monoclinic HfO2, (Ta_Hf + N_O) complex, charge -1, spin 1/2, on the O site with 4 Hf at a mean 2.20 Å, about C1 symmetry, nucleus: O with 3 Hf at 2.14 to 2.22 Å and 1 Ta at 2.18 Å, 2.18 Å from the atom with the most spin by PBEsol on HSE06 geometries -> a_iso(¹⁷O) 1.43 MHz, ¹⁷O dipolar hyperfine coupling T (A∥ = a_iso + 2T) -4.99 MHz, electric quadrupole interaction constant eQV_zz/h of O-17 -1.55 MHz, atomic spin population (Voronoi partitioning) 0.052 electrons
amorphous MgSiO3, reaction Mg-O + NH3 → Mg-NH2 + H-O of one molecule with one Mg-O bond, at one 1.97 Å bond picked for a low transition state, with the attacked Mg bonded to 4 O, and the leaving O to 1 Si and 2 Mg at angles of 91° and 141° to the bond, at the transition state by r²SCAN+rVV10 (remark: a learned potential made the glass; other bonds change too; the attacked bond doesn't fully break) -> imag. freq. (rest of host fixed) 263 cm⁻¹, r(Mg_attacked–O_leaving) 2.11 Å, distance between the attacked Mg and the N of the molecule 2.01 Å, N–H distance (N from the molecule, H the transferred atom) 2.51 Å, distance d(O–H) between the leaving and transferred atoms 0.98 Å
excess nitrogen atom in a-Ta50C25N25, in one cell, at the highest saddle of the easiest endless path, with nearby atoms Ta 2.01, C 2.06, Ta 2.09, Ta 2.13 Å away, without zero-point energy by PBEsol on rescaled r²SCAN geometries (remark: not checked against measurements; exchange with the host's own atoms wasn't searched, and may be easier; for H in metallic glasses such barriers are mostly above the measured ones; a learned potential made the glass) -> permeability activation energy EΦ per atom referenced to N2(g) 1.16 eV
bare m-ZrO2(-111) surface, N atom (in C4H12HfN2; bonded to 2 C and Hf, and to Zr of the surface; one of 2 alike) of the adsorbed product of the step Hf(NMe2)3* → Hf(NMe2)2* + NMe2* (earlier: Hf(NMe2)4 dissociates at its bond to NMe2), 0.75 nm⁻² coverage by HSE06 ΔSCF on r²SCAN+rVV10 geometries (remark: its lab check passed, but had no case like this; the product may have lower forms) -> binding energy Eb of the nitrogen 1s level with respect to the vacuum level of the surface without adsorbates (calibrated to one measured line) 403.45 eV
wet-etch step in which aqueous OH⁻ breaks the In-P bond of the InP cluster model In(OH)2(H2O)-PH2, hydrolysis, alternative to the lowest path located, +4 explicit H2O, 1 M etchant by LC-ωPBE-D3(BJ)/SMD//B3LYP-D4 (remark: this method missed its lab check; the metal has fewer neighbors than in many solids, so may react far more easily than its film; the metal may hold too few waters; ωB97M-V's barriers on metals are below measured ones) -> maximum Gibbs energy rise from the reactants or any minimum to a later transition state at 25 °C 95.8 kJ/mol
third transition state in the aqueous cleavage of the Si-O bond of Si(CH3)2(OH)-OSiH3 (a cluster model of a low-k organosilicate) by H2PO4⁻, 3 further explicit waters, etchant at 1 mol/L, associative path; at this point: Si-O breaks by ωB97M-V/SMD//B3LYP-D4 -> Wiberg bond order (WBO) of the silicon–oxygen bond to the leaving group 0.13, IAO atomic charge at the Si centre 1.67 e, IAO charge on the leaving O -1.04 e
Ru(chd) adsorbed on Al/Ru-terminated RuAl(110), chd: 1,3-cyclohexadiene by r²SCAN+rVV10//rev-vdW-DF2 (remark: the same calculation in rev-vdW-DF2 missed its lab check; the slab's lower magnetic state isn't used) -> formation energy E_f with respect to solid ruthenium and gaseous CH4 and H2 6.36 eV
Zn at the Σ3(111)[1-10] symmetric tilt CTB of fcc Ir, sitting substitutionally on Ir positions, solute excess counted as 3.12 solute atoms per nm² by PBEsol + SOC + Landauer transport (remark: the same calculation in r2SCAN missed its lab check on pure metals' clean boundaries; may not be converged) -> solute-induced increase in specific grain boundary resistance 0.254 fΩ m², specific resistance 0.392 fΩ m², 1 − T̄ (T̄ = mean electron transmission probability) 41.5 %, Landauer conductance per unit cross-sectional area 1.060 ×10¹⁵ S/m²
HfZrO4 (Pc), point defect C_O, O site, CN = 2 Hf + 2 Zr, ⟨d⟩ = 2.19 Å, M = 1 μB (q = -1) and 0 μB (q = -2) by HSE06 + one-dimensional multiphonon theory (remark: one charge is never the lowest (negative U); such values missed their lab check badly, and real capture can be far faster) -> direct nonradiative multiphonon electron capture cross section at room temperature, initial charge state -1 1.1e-23 cm², direct nonradiative multiphonon electron capture cross section at T = 450 K, initial charge state -1 2.6e-22 cm², electron trapping coefficient at room temperature via direct multiphonon emission, trap charge state -1 prior to capture 9.8e-17 cm³/s, thermal activation energy of σn near 300 K, electron capture at q = -1 0.19 eV
Si, (Cu_i + Zn_Si) complex, total magnetic moment 1 μB for q = 0 and 0 μB for q = -1 by DD-r²SCAN (remark: the carrier changes its orbital on the way; such barriers missed their lab check, and real ones can be far lower) -> classical electron-capture energy barrier from the crossing of the configuration-coordinate curves, initial charge 0 1.41 eV, Marcus electron-capture barrier, q = 0 1.24 eV, non-radiative hole-capture barrier by Marcus theory, starting from charge state -1 0.18 eV
dissociation of adsorbed SiH3N(CH3)2 into adsorbed SiH2N(CH3)2 and adsorbed H on the Si-terminated (111) surface of CoSi2 precovered with 4.0 cyclopentadienyl (Cp) per nm², supercell area of 1.49 nm² by rev-vdW-DF2 (remark: this method missed its lab check on clean surfaces' barriers; an adsorbed state may be short-lived; the layer has a lower arrangement that the search missed; the saddle has no imaginary mode on a rigid slab; the layer rearranges into a higher form than its reference, and a lower one may exist) -> activation energy from the adsorbed reactant 1.18 eV
7.6×10²⁰ cm⁻³ Cd-doped SiC (polytype 3C, F-43m, Si-site dopant fraction 1.56%), neutral dopants on a regular lattice, r2SCAN cell of the dopant-free crystal, SOC off by r2SCAN (remark: not checked against measurements; the valence band edge is ill-defined) -> calculated average energy above EV of the second-lowest minority-spin defect band in the gap 0.72 eV, calculated lower edge of the second-lowest minority-spin impurity band in the band gap relative to the VBM 0.62 eV, calculated E_max of the second-lowest minority-spin gap-state band above the VB edge 0.82 eV, filling fraction of the second-lowest in-gap impurity band in the minority-spin channel 4 %, percentage of the second-lowest minority-spin in-gap impurity band on Cd 18 %, weight of the second-lowest minority-spin in-gap impurity band on the atoms neighboring Cd 38 %